Computed values

TiAlMo5 (Fmm2), at 1.5 GPa by DFT (LDA) → calculated VBM–CBM gap 0.00 eV
Mn₅Pt (Cmmm), strained +3.38% in shear between [001] and [100] by hybrid DFT (HSE06) → calculated VBM–CBM gap 0.00 eV
Hg₃SSe₂ (P3m1), uniaxially strained by +2% along [0001] by DFT (PBEsol) → calculated VBM–CBM gap 0.00 eV
C6H3I2NSe3 (P-1), +1.5% uniaxial strain along [010] by optPBE-vdW → calculated VBM–CBM gap 0.43 eV